First-principles data

r²SCAN run on KLaSn2O6 in P4/mmm, +3% biaxial strain in the (001) plane, other dimensions held finished: mean distance to the nearest neighbour = 2.225 Å, shortest distance from O to its first shell of neighbours = 2.024 Å, longest distance from O to its first shell of neighbours = 2.108 Å
PBE run on Au₂BiAsO₈ in C2, No. 5, fixed Au₂SbAsO₈ cell finished: mean distance to the nearest neighbour = 1.892 Å, mean distance from the Bi site to its 4 nearest neighbours = 2.061 Å
PBE run on Mg₂TiGeO₆ in R3, No. 146, fixed Mg₂SnGeO₆ cell finished: mean distance to the nearest neighbour = 1.947 Å, mean distance from the Ti site to its 6 nearest neighbours = 2.019 Å
r²SCAN run on Mg₂TlAl in F-43m, No. 216, fixed Mg₂TlIn cell finished: mean distance to the nearest neighbour = 3.183 Å, mean distance from the Al site to its 8 nearest neighbours = 3.183 Å
PBE run on ScBi₂FeO₆ in R3, No. 146, (0001) plane strained biaxially by +2%, remaining dimensions unchanged finished: mean distance to the nearest neighbour = 2.073 Å, shortest distance from Fe to its first shell of neighbours = 1.989 Å, longest distance from Fe to its first shell of neighbours = 2.244 Å
PBEsol run on ordered Ge₀.₇₅Si₀.₂₅ in P6₃mc, No. 186, (0001) plane strained biaxially by -2.4%, remaining dimensions unchanged finished: mean distance to the nearest neighbour = 2.381 Å, shortest distance from Si to its first shell of neighbours = 2.375 Å, longest distance from Si to its first shell of neighbours = 2.378 Å
PBE+D3(BJ) run on cadmium dichloride (CdCl₂) in R-3m, No. 166, uniaxial [1-100] strain of +1.5%, laterally clamped finished: mean distance to the nearest neighbour = 2.656 Å, shortest distance from Cd to its first shell of neighbours = 2.656 Å, longest distance from Cd to its first shell of neighbours = 2.673 Å
PBE run on CrMoN₂ in P3m1, No. 156, uniaxial [1-100] strain of -3%, laterally clamped finished: mean distance to the nearest neighbour = 2.036 Å, shortest distance from Mo to its first shell of neighbours = 2.038 Å, longest distance from Mo to its first shell of neighbours = 2.174 Å
PBE run on CoGe₂TeO₆ in Fm-3m, No. 225 (remark: doubtful) finished: mean distance to the nearest neighbour = 2.130 Å
PBEsol run on ZrNbCN in R3m, No. 160, uniaxial [11-20] strain of +3%, laterally clamped finished: mean distance to the nearest neighbour = 2.236 Å, shortest distance from Nb to its first shell of neighbours = 2.210 Å, longest distance from Nb to its first shell of neighbours = 2.294 Å
PBE+D3(BJ) run on ordered Hf₀.₅Ti₀.₅S₀.₅Se₁.₅ in P3m1, No. 156, fixed HfZrSSe₃ cell finished: mean distance to the nearest neighbour = 2.592 Å, mean distance from the Ti site to its 6 nearest neighbours = 2.545 Å
PBEsol run on Ti₂HfCN₂ in I4mm, No. 107, (001) plane strained biaxially by +2.4%, remaining dimensions unchanged finished: mean distance to the nearest neighbour = 2.118 Å, shortest distance from Hf to its first shell of neighbours = 2.222 Å, longest distance from Hf to its first shell of neighbours = 2.237 Å